* cubic MgO2, B_{O} defect, dopant: B, 3.12%: LAK net spin moment of the cell 1 μB, largest spin moment on one atom 0.137 μB
* Ag3Al [C2/m]: r2SCAN+SOC (remark: doubtful: it includes the strain energy of another functional's geometry) formation energy 0.0 eV per atom